Calculated properties

| Crystal | Case | Functional | Remark | net growth per cycle (GPC) of Ru at 200 °C [atoms/nm²] |
|---|---|---|---|---|
| two-step Ru-on-Ru(0001) thermal ALD (step 1: Ru(C₆H₆)(η⁴-C(CH2)3), step 2: O₂) | doses: 10 Pa for 2 s then 100 Pa for 10 s, with 5 s purges, tmm: trimethylenemethane | a mean-field microkinetic model on rev-vdW-DF2 (worse than guessing on published processes) | this model missed its lab check; the model has no sink for the precursor's carbon, so any that stays limits growth; no growth of Ru, with solid RuO2 favoured; that may be false, as this functional puts deposition too far uphill; not yet steady | 0.0067 |